## VAl2Si2O8 (space group P-3)
r2SCAN+U results
volume: 11.8 Å³/atom